| crystal | case | functional | IAO partial charge of W [e] | IAO partial charge on coordinated F [e] | mean IAO partial charge per oxo oxygen [e] | net IAO charge on coordinated hydroxide [e] | mean IAO partial charge on the H₂O ligands [e] | IAO partial charge of the most positively charged hydrogen atom [e] |
|---|---|---|---|---|---|---|---|---|
| [WO2F(OH)(H2O)2] species in an aqueous medium | distorted octahedron, spin multiplicity 1 | ωB97M-V/SMD//B3LYP-D4 with no outer waters | 2.10 | -0.57 | -0.71 | -0.41 | 0.15 | 0.440 |